Within r2SCAN, Mg3Cd2Se5 (R-3m) is found to have a crystallographic density Dx of 5.338 g/cm3, an average nearest-neighbor distance of 2.767 Å, a unit-cell edge length a of 3.934 Å, a c-axis lattice parameter of 48.22 Å and a ⟨d⟩ from the Cd site to its 6 NNs of 2.827 Å.
NbPtSi (P6_3mc) was studied in r2SCAN, where its crystallographic density Dx equals 11.26 g/cm3, its average nearest-neighbor distance equals 2.579 Å, its unit-cell edge length a equals 4.249 Å, its c-axis lattice parameter equals 5.962 Å and its ⟨d⟩ from the Nb site to its 14 NNs equals 2.891 Å.